At the PBEsol+DMFT level, LiMnO2 in Fddd shows a largest local d moment surviving at long times in the paramagnet of 3.871 μ_B and a largest unscreened (instantaneous) d-shell local moment of 3.950 μ_B.
According to PBEsol+DMFT, a (10-10)-oriented surface of NbCu2 in P63/mmc (4.2-Å-thick slab) has a largest local d moment surviving at long times in the paramagnet of 0.275 μ_B, a largest unscreened (instantaneous) d-shell local moment of 1.807 μ_B and a quasiparticle mass enhancement of 1.159.
According to PBEsol+DMFT, a Si_{Ge} center in Fe6GaGe in P4/mmm (1 out of 4) has a largest local d moment surviving at long times in the paramagnet of 1.782 μ_B and a largest unscreened (instantaneous) d-shell local moment of 2.325 μ_B.
According to PBEsol+DMFT, a neutral V_{O} center (site 5 of 5) in H4MnPO5F in P-1 (24-atom host supercell) has a largest local d moment surviving at long times in the paramagnet of 4.872 μ_B and a largest unscreened (instantaneous) d-shell local moment of 4.885 μ_B.
At the PBEsol+DMFT level, a Be_{Si} center in Co2AlSi2 in P-3m1 (doped with 25% beryllium) shows a largest local d moment surviving at long times in the paramagnet of 0.144 μ_B and a largest unscreened (instantaneous) d-shell local moment of 1.314 μ_B.
According to PBEsol+DMFT, the (11-20) surface of CoPdNi3 in R3m (3.8 Å film) has a largest local d moment surviving at long times in the paramagnet of 1.637 μ_B, a largest unscreened (instantaneous) d-shell local moment of 1.899 μ_B and a quasiparticle mass enhancement of 4.246.
According to PBEsol+DMFT, the (10-11) surface of Ni2Se3 in R-3c (7.5 Å film) has a largest local d moment surviving at long times in the paramagnet of 0.225 μ_B, a largest unscreened (instantaneous) d-shell local moment of 1.098 μ_B and a quasiparticle mass enhancement of 1.290.
At the PBEsol+DMFT level, the (001) surface of Rh2MoO6 in P42/mnm (13.5 Å film) shows a largest local d moment surviving at long times in the paramagnet of 0.053 μ_B and a largest unscreened (instantaneous) d-shell local moment of 1.542 μ_B.
According to PBEsol+DMFT, Na2MnTeO6 in R3 has a largest local d moment surviving at long times in the paramagnet of 2.978 μ_B and a largest unscreened (instantaneous) d-shell local moment of 3.179 μ_B.
At the PBEsol+DMFT level, a (110) film of IrCo2Al (about 7 Å thick) shows a largest local d moment surviving at long times in the paramagnet of 0.488 μ_B, a largest unscreened (instantaneous) d-shell local moment of 1.500 μ_B and a quasiparticle mass enhancement of 1.515.
At the PBEsol+DMFT level, Ta3V3Pt2 in R32 shows a largest local d moment surviving at long times in the paramagnet of 0.451 μ_B, a largest unscreened (instantaneous) d-shell local moment of 1.914 μ_B and a quasiparticle mass enhancement of 1.312.
At the PBEsol+DMFT level, a (001) film of Co2Ag2Cu (about 11 Å thick (on the ordered crystal's own axes), with In for the outermost Ag) shows a largest local d moment surviving at long times in the paramagnet of 1.130 μ_B, a largest unscreened (instantaneous) d-shell local moment of 1.683 μ_B and a quasiparticle mass enhancement of 2.924.
At the PBEsol+DMFT level, a neutral Nb-on-Mo antisite in NbMoO4 in I-4m2 (30-atom cell) shows a largest local d moment surviving at long times in the paramagnet of 0.187 μ_B and a largest unscreened (instantaneous) d-shell local moment of 1.641 μ_B.
At the PBEsol+DMFT level, a neutral In-on-Fe antisite in TaFe4In in F-43m (24-atom cell) shows a largest local d moment surviving at long times in the paramagnet of 1.162 μ_B and a largest unscreened (instantaneous) d-shell local moment of 2.080 μ_B.
According to PBEsol+DMFT, a Si_{Al} center (11-fold site) in CrPt2Al4 in C2/m (1 out of 24) has a largest local d moment surviving at long times in the paramagnet of 3.011 μ_B and a largest unscreened (instantaneous) d-shell local moment of 3.323 μ_B.
At the PBEsol+DMFT level, TaNiP in Pnma shows a largest local d moment surviving at long times in the paramagnet of 0.000 μ_B, a largest unscreened (instantaneous) d-shell local moment of 0.982 μ_B and a quasiparticle mass enhancement of 1.074.